First-principles data

Formula; System; Functional; Remark; Result
H interstitial at SiO2/polar GaN interfaces; interface 1: Ga-polar GaN (0001) vs. amorphous SiO2, site 1.8 Å inside the SiO2, bonded to 1 O when charged +1, to 1 Si when charged -1, Fermi level at the GaN valence-band top, with respect to H2 molecules; HISS; "one site in one model; its depth differs with its charge; not checked against measurements"; formation energy (charge +1) -2.39 eV
O interstitial near the amorphous HfO2/monolayer WS2 interface; 0.1 Å into the monolayer WS2 from interface 1, bonded to 1 S at charge 0, bonded to 1 H + 1 Hf at charge -2, Fermi level at the VBM of monolayer WS2, against O2 molecules; HISS; "one site in one model; its depth differs with its charge; not checked against measurements"; formation energy (charge -1) 1.61 eV
O vacancy in the near-interface region of crystalline monoclinic HfO2(001) on amorphous SiO2; 1.5 Å into the monoclinic HfO2 from interface 1, at a site bonded to 3 Hf, Fermi level at the VBM of monoclinic HfO2, against O2 molecules; HISS; "one site in one model; a lower state of another sort isn't counted; not checked against measurements"; formation energy (charge +2) -1.31 eV
S on O's site near the interface of amorphous HfO2 on monolayer MoS2; 0.9 Å into the amorphous HfO2 from interface 2, at a site bonded to 3 Hf, Fermi level at the VBM of monolayer MoS2, against orthorhombic S8 and O2 molecules; HISS; "one site in one model; not checked against measurements"; formation energy (charge 0) 2.64 eV
O vacancy near the nitrided SiO2/4H-SiC interface (polar faces); 5.4 Å into the amorphous SiO2 from interface 2, the C face, (000-1), of 4H-SiC against nitrided SiO2, at a site bonded to 2 Si, Fermi level at the VBM of 4H-SiC, against O2 molecules; HSE06 hybrid DFT; "one site in one model; the carrier is trapped on other atoms nearby; its rebonding leaves an atom further out short of a bond; not checked against measurements"; formation energy (charge +1) 4.27 eV
PH2 on Al/Cu-terminated θ-CuAl2(101); -; optB88-vdW//rev-vdW-DF2; the same calculation in rev-vdW-DF2 missed its lab check; formation energy (against PH3(g) and H2(g)) -0.79 eV
substitutional Ga on an Hf site near the amorphous HfO2/amorphous In3GaZn2O8 interface; 1.9 Å into the amorphous HfO2 from interface 1, at a site bonded to 8 O, Fermi level at the VBM of amorphous In3GaZn2O8, against α-Ga and hcp Hf; HSE06 hybrid DFT; "one site in one model; a hybrid's energy for a metal is a doubtful reference; not checked against measurements"; "formation energy (charge 0) 7.31 eV; formation energy (charge -1) 8.16 eV"
Ir(C2H4)Cp adsorbed on Ir(100); -; optB88-vdW//rev-vdW-DF2; "the same calculation in rev-vdW-DF2 missed its lab check; an adsorbate's ring lies on the surface, and has nearly left its metal"; formation energy (against Ir(s), CH4(g) and H2(g)) 4.92 eV
adsorbed SiH2Cl on a CoSi(100) surface terminated by cobalt and silicon and already carrying 2.6 acetylacetonate ligands per square nanometer; 1.56 nm² cell, acac: acetylacetonate; r2SCAN+rVV10//rev-vdW-DF2; "the same calculation in rev-vdW-DF2 missed its lab check on clean surfaces; the slab's lower magnetic state isn't used"; formation energy (against SiH4(g), HCl(g) and H2(g)) -1.74 eV
substitutional Mo on an Al site near the amorphous Al2O3/amorphous InGa3Zn2O8 interface; 0.0 Å into the amorphous InGa3Zn2O8 from interface 1, at a site bonded to 5 O, Fermi level at the VBM of amorphous InGa3Zn2O8, against bcc Mo and fcc Al; HSE06 hybrid DFT; "one site in one model; a hybrid's energy for a metal is a doubtful reference; not checked against measurements"; "formation energy (charge +3) -2.26 eV; formation energy (charge +2) -0.98 eV; formation energy (charge +1) 1.48 eV"
O interstitial near the amorphous HfO2/amorphous InGaZnO4 interface; d = 4.5 Å from interface 2 into a-InGaZnO4, bonding: 2 O (q = +2), 1 In + 2 Zn (q = -2), E_F = VBM of a-InGaZnO4, reference: molecular O2; HISS; "one site in one model; not converged with the cell's size; not checked against measurements"; "formation energy (charge +2) -1.49 eV; formation energy (charge +1) -0.56 eV"
adsorbed H atom on the Si-terminated (011) surface of IrSi (cell axes b < a < c) carrying 15.3 preadsorbed Si per nm²; slab area 1.57 × 10⁻¹⁴ cm² per cell; optB88-vdW//rev-vdW-DF2; "the same calculation in rev-vdW-DF2 missed its lab check on clean surfaces; the surface itself rearranges; the layer is metastable"; "formation energy (against H2(g)) -0.93 eV; change in adsorption energy from the clean surface (positive if weaker) -0.64 eV"
SiHCl2 adsorbed on F-precovered (14.8 nm⁻²) Si-terminated Mo3Si(110); slab area 1.35 × 10⁻¹⁴ cm² per cell; RPBE//rev-vdW-DF2; "the same calculation in rev-vdW-DF2 missed its lab check on clean surfaces; the surface itself rearranges; the layer rearranges into a higher form than its reference, and a lower one may exist; the layer has a lower arrangement that the search missed; may include a further rebuilding of the surface"; "formation energy (against HCl(g), SiH4(g) and H2(g)) -0.15 eV; change in adsorption energy from the clean surface (positive if weaker) 1.88 eV"
RhCp adsorbed on Si-terminated MnP-type RhSi(011) (axes b < a < c) precovered with 15.2 Si per nm²; slab area 1.58 × 10⁻¹⁴ cm² per cell; RPBE//rev-vdW-DF2; the same calculation in rev-vdW-DF2 missed its lab check on clean surfaces; "formation energy (against Rh(s), CH4(g) and H2(g)) 5.24 eV; change in adsorption energy from the clean surface (positive if weaker) -0.14 eV"
interstitial H in amorphous In-Ga-Sn-O with an In:Ga:Sn atomic ratio of 1:1:1; averaged across sites, E_F at the CBM, relative to half the H2 energy; HISS; "a learned potential made the glass; not checked against measurements; some of its traps are shallow in r2SCAN, and may ionise in a larger cell"; formation energy (charge -1) -0.05 eV
oxygen vacancy (V_O) close to the interface between amorphous HfO2 and amorphous Al2O3; d = 5.0 Å from interface 1 into a-Al2O3, local coordination 3 × Al, E_F = E_V (a-HfO2), μ ref. O2 molecule; HISS; "one site in one model; includes a wider rearrangement of the stack; not converged with the cell's size; an unsure charge correction; not checked against measurements"; formation energy (charge +1) 3.26 eV